Calculated properties

compound & symmetry & theory & bulk modulus B [GPa] \\
\hline
BaMg6Si2 & P4/mmm & r²SCAN & 46 \\